We ran r²SCAN+rVV10 on Al(110) on a Nb$_{3}$B$_{2}$(100) substrate, fit 4 and found that its work of separation (WoS) is 3.78 J m-2, its d$_{min}$ (film–substrate) is 2.21 Å and its contact potential difference (CPD) is 0.187 eV.

We ran r²SCAN+rVV10 with HSE06 band edges on R-3m CdCl2(0001) on P63/mmc InGaO3(0001) and found that its E$_{v}$(CdCl$_{2}$) - E$_{v}$(InGaO$_{3}$) is -0.916 eV and its E$_{c}$(CdCl$_{2}$) - E$_{c}$(InGaO$_{3}$) is 0.649 eV.

We ran r²SCAN+rVV10 on Fm-3m Al(111) on P-3m1 ZrTe2(0001), fit 2 and found that its work of separation (WoS) is 0.621 J m-2, its d$_{min}$ (film–substrate) is 2.87 Å and its contact potential difference (CPD) is -0.979 eV.

We ran r2SCAN on Ag alloyed with C (T = 450 K) and found that its free energy of grain boundary segregation is -0.260 eV, its segregation energy at the most favorable site is -0.491 eV and its misfit volume ΔV is 10.6 Å³.

We ran r²SCAN+rVV10 with HSE06 band edges on a PbTe(100)/RbLaSe$_{2}$(10$\bar{1}$4) stack and found that its E$_{v}$(PbTe) - E$_{v}$(RbLaSe$_{2}$) is 1.36 eV and its E$_{c}$(PbTe) - E$_{c}$(RbLaSe$_{2}$) is -1.12 eV.

We ran r²SCAN+rVV10 on V$_{2}$O$_{5}$(001) on an As$_{2}$Te$_{3}$(001) substrate and found that its work of separation (WoS) is 0.370 J m-2, its d$_{min}$ (film–substrate) is 2.54 Å and its dipole potential step across the interface is 2.45 eV.

We ran r²SCAN+rVV10 with HSE06 band edges on Os(0001) bonded to Y$_{2}$SiO$_{5}$(001) (X2 oxyorthosilicate type) and found that its Φ$_{Bn}$ is 3.51 eV.

We ran r²SCAN+rVV10 on PrBr$_{3}$(10$\bar{1}$0) on a Mg$_{4}$Ta$_{2}$O$_{9}$(0001) substrate and found that its work of separation (WoS) is 0.273 J m-2, its d$_{min}$ (film–substrate) is 2.65 Å and its dipole potential step across the interface is 0.286 eV.

We ran r²SCAN+rVV10 on TiN(100) on an InN(11$\bar{2}$0) substrate and found that its d$_{min}$ (film–substrate) is 1.87 Å and its dipole potential step across the interface is -1.61 eV.

We ran r²SCAN+rVV10 on Rb$_{2}$S$_{3}$(010) on a WO$_{3}$(001) substrate and found that its work of separation (WoS) is 0.603 J m-2, its d$_{min}$ (film–substrate) is 2.83 Å and its dipole potential step across the interface is -3.72 eV.

We ran r²SCAN+rVV10 on P63/mmc MoSe2(0001) on R-3m RbLuO2(0001) and found that its work of separation (WoS) is 0.365 J m-2, its d$_{min}$ (film–substrate) is 3.66 Å and its dipole potential step across the interface is 2.86 eV.

When NbRh$_{3}$(110) on a SnSb$_{2}$Te$_{4}$(0001) substrate is calculated with r²SCAN+rVV10 (remark: this method failed a lab check: work of separation), the work of separation (WoS) is 2.85 J m-2.

We ran r²SCAN+rVV10 with HSE06 band edges on the Ni$_{3}$C(01$\bar{1}$2)/SiO$_{2}$(100) [P4$_{1}$2$_{1}$2] interface (remark: this method failed a lab check: a barrier's change between two metals on one substrate) and found that its Φ$_{Bn}$ is 3.60 eV and its Φ$_{Bp}$ is 3.95 eV.

We ran r²SCAN+rVV10 with HSE06 band edges on a BaO$_{2}$(110)/CuBS$_{2}$(110) stack and found that its E$_{v}$(BaO$_{2}$) - E$_{v}$(CuBS$_{2}$) is 0.127 eV and its E$_{c}$(BaO$_{2}$) - E$_{c}$(CuBS$_{2}$) is 1.25 eV.

We ran r²SCAN+rVV10 on SiTe$_{2}$(01$\bar{1}$1) on a Sb$_{2}$S$_{3}$(100) substrate (remark: this method failed a lab check: work of separation) and found that its work of separation (WoS) is 0.167 J m-2.

When Fe(110) on a tetragonal HfO$_{2}$(100) substrate is calculated with r²SCAN+rVV10 (remark: this method failed a lab check: work of separation), the work of separation (WoS) is 1.61 J m-2.

When Pnma IrSi(101) on Fm-3m Cu(111), fit 3 is calculated with r²SCAN+rVV10, the work of separation (WoS) is 3.54 J m-2, the d$_{min}$ (film–substrate) is 2.23 Å and the contact potential difference (CPD) is 0.216 eV.

We ran HSE06 with r²SCAN's spin-orbit shift on PtSe$_{2}$/PdSe$_{2}$ bilayer and found that its theoretical band gap E$_{g}$ of PdSe$_{2}$ is 2.25 eV and its theoretical band gap E$_{g}$ of PtSe$_{2}$ is 1.74 eV.

We ran r²SCAN+rVV10 on Ia-3 Lu2O3(100) on P4/nmm BiOF(001) and found that its work of separation (WoS) is 1.22 J m-2, its d$_{min}$ (film–substrate) is 2.14 Å and its dipole potential step across the interface is 0.629 eV.

We ran r²SCAN+rVV10 on ZnAl$_{2}$S$_{4}$(100) on a Sc$_{2}$O$_{3}$(100) substrate and found that its work of separation (WoS) is 1.82 J m-2, its d$_{min}$ (film–substrate) is 1.79 Å and its dipole potential step across the interface is 1.52 eV.

When a HfSe$_{2}$(0001)/BAs(110) stack is calculated with r²SCAN+rVV10 with HSE06 band edges, the E$_{v}$(HfSe$_{2}$) - E$_{v}$(BAs) is -0.573 eV and the E$_{c}$(HfSe$_{2}$) - E$_{c}$(BAs) is -1.33 eV.

When YZr$_{4}$N$_{4}$ [I4/m] is calculated with r2SCAN, the shear modulus of elasticity is 127 GPa and the modulus of elasticity in tension is 313 GPa.

We ran r2SCAN on Nb$_{4}$B$_{3}$C$_{2}$(0 1 0) [Cmcm] and found that its work function is 3.15 eV.

When MgWO$_{4}$(010) on a TeO$_{3}$(10$\bar{1}$1) substrate is calculated with r²SCAN+rVV10, the work of separation (WoS) is 1.16 J m-2, the d$_{min}$ (film–substrate) is 1.92 Å and the dipole potential step across the interface is -2.27 eV.